{"formula": "Si(OEt)4 adsorbed on bare monoclinic HfO2(001)", "case": "coverage 0.95 per nm², intact", "xc": "RPBE-D3//r²SCAN+rVV10", "remark": "not checked against measurements; partly dissociated, with a bond stretched by over 18%; the surface is metastable, as it has a lower form; at best metastable, as a reacted form is lower in r2SCAN+rVV10", "Ead (negative values indicate attraction to the surface) [eV]": -2.66}
{"formula": "BCl3 adsorbed on bare monoclinic ZrO2(001)", "case": "coverage 0.93 per nm², intact", "xc": "r²SCAN+rVV10", "remark": "not checked against measurements; the surface is metastable, as it has a lower form; at best metastable, as a reacted form is lower in r2SCAN+rVV10; a bond of the surface opens", "Ead (negative values indicate attraction to the surface) [eV]": -3.07}